{"formula": "NaSnBr3", "sg": "P1", "case": "Cm order with 14% unlike pairs", "xc": "r2SCAN+rVV10", "remark": "doubtful: it includes the strain energy of another functional's geometry", "relative energy E_rel (reference: Cmc21 ordering) [meV per atom]": -2.501}